(201) U₂Co₂In surface (P4/mbm, no. 127), top layer Co, then U by r2SCAN => vacuum work function 3.10 eV